formula	symmetry	case	functional	result	observed
Hg2Te2SeS3	Cm	-	r²SCAN+D3(BJ)	volume 25.5 Å³ per atom	-
CdIn2Se4	I-42m	-	HSE06	calculated smallest direct gap 1.684 eV	CdIn2Se4 (β): smallest direct gap = 1.49 eV (300 K, absorption)
LiRhF4	Cmmm	-1.2% uniaxial strain along [010]	Hartree-Fock+SOC	volume 11.4 Å³ per atom	-
Sc2GeS	R-3m	-	LDA	lowest optical phonon at the zone centre (negative if imaginary) 199.0 cm⁻¹	-